[HSE06 (relaxed in HSE06) + transition-state theory with r2SCAN prefactors] H_i in a-Ga₂O₃ (remark: a learned potential made the glass; the activation energy is too high, to judge by measurements): standard deviation among samples of the activation energy of the defect diffusivity D, charge +1, 100 to 400 °C = 0.21 eV
[HSE06 (relaxed in HSE06) + transition-state theory with r2SCAN prefactors] hydrogen interstitial (H_i) in a-In-Hf-Zn-O with In:Hf:Zn = 3:1:2 (remark: a learned potential made the glass; the activation energy is too high, to judge by measurements on In-Ga-Zn oxides): standard deviation among samples of the activation energy of the defect diffusivity D, charge +1, 100 to 400 °C = 0.20 eV
[r2SCAN + transition-state theory] H interstitial in amorphous In-Sn-O (In:Sn = 5:1) (remark: a learned potential made the glass; the activation energy is too high, to judge by measurements on In-Ga-Zn oxides): standard deviation among samples of the activation energy of the defect diffusivity D, charge +1, 100 to 400 °C = 0.12 eV